Formula & Symmetry & Method & Result \\
\hline
MgInGaO4 & Imma & DFT (PBE) & avg. distance from In to its 6 NNs 2.180 Å \\
Sc2In4O9 & Cm & DFT (PBEsol) & avg. distance from In to its 6 NNs 2.199 Å; avg. distance from Sc to its 6 NNs 2.186 Å \\
ordered Sc0.6In0.4N & C2/m & DFT (PBEsol) & avg. distance from In to its 6 NNs 2.313 Å \\
YInSc4Ga2N8 & C222 & DFT (PBE) & avg. distance from In to its 6 NNs 2.294 Å \\
ScInAl2Zn2O8 & Pm & DFT (PBE) & avg. distance from In to its 6 NNs 2.202 Å; avg. distance from Sc to its 6 NNs 2.147 Å \\
Sc2Zn2InGaO8 & Cm & DFT (PBEsol) & avg. distance from In to its 6 NNs 2.229 Å; avg. distance from Ga to its 6 NNs 2.095 Å \\
YInSc4N6 & Cmmm & DFT-LDA & avg. distance from In to its 6 NNs 2.298 Å \\
YScInN3 & P2/m & DFT (PBEsol) & avg. distance from In to its 6 NNs 2.346 Å \\
Ag2AlInW4O16 & P2 & r2SCAN meta-GGA & avg. distance from In to its 6 NNs 2.147 Å; avg. distance from Al to its 6 NNs 1.963 Å \\
YInSi2O7 & C2 & DFT (PBEsol) & avg. distance from In to its 6 NNs 2.175 Å; avg. distance from Y to its 6 NNs 2.261 Å \\
Sc3InGa2N6 & P2/m & DFT (PBEsol) & avg. distance from In to its 6 NNs 2.263 Å; avg. distance from Ga to its 6 NNs 2.200 Å \\
YInAl10N12 & P-1 & DFT (PBE) & avg. distance from In to its 6 NNs 2.223 Å \\
Sc2InN3 & C2/m & DFT (PBE) & avg. distance from In to its 6 NNs 2.344 Å \\
InBiF4 & P21 & DFT (PBE) & avg. distance from In to its 6 NNs 2.834 Å \\